At the TDDFT on the F centre (PBE0, in an embedded cluster) level, RbLiTe (space group P4/nmm) shows a TDDFT mean energy of the F-centre absorption band of 2.00 eV, a TDDFT transition energy of the lowest F-center sub-band of 1.87 eV and an energy splitting ΔE of the F center's optical absorption band in TDDFT of 0.18 eV.
At the TDDFT on the F centre (PBE0, in an embedded cluster) level, BrCl2Na3 (space group P-3m1, trigonal) shows a TDDFT mean energy of the F-centre absorption band of 2.87 eV, a TDDFT transition energy of the lowest F-center sub-band of 2.61 eV and an energy splitting ΔE of the F center's optical absorption band in TDDFT of 0.39 eV.
According to TDDFT on the F centre (PBE0, in an embedded cluster), K4OBr2 (space group I4/mmm) has a TDDFT mean energy of the F-centre absorption band of 2.10 eV, a TDDFT transition energy of the lowest F-center sub-band of 1.964 eV and an energy splitting ΔE of the F center's optical absorption band in TDDFT of 0.42 eV.
At the TDDFT on the F centre (PBE0, in an embedded cluster) level, Ca4SeS3 (space group Pm-3m) shows a TDDFT mean energy of the F-centre absorption band of 2.81 eV, a TDDFT transition energy of the lowest F-center sub-band of 2.81 eV and an energy splitting ΔE of the F center's optical absorption band in TDDFT of 0.00 eV.
According to TDDFT on the F centre (PBE0, in an embedded cluster), CsKS (space group P4/nmm, tetragonal) has a TDDFT mean energy of the F-centre absorption band of 2.28 eV, a TDDFT transition energy of the lowest F-center sub-band of 2.196 eV and an energy splitting ΔE of the F center's optical absorption band in TDDFT of 0.13 eV.
At the TDDFT on the F centre (PBE0, in an embedded cluster) level, NaRbS (space group P4/nmm, tetragonal) shows a TDDFT mean energy of the F-centre absorption band of 2.58 eV, a TDDFT transition energy of the lowest F-center sub-band of 2.437 eV and an energy splitting ΔE of the F center's optical absorption band in TDDFT of 0.22 eV.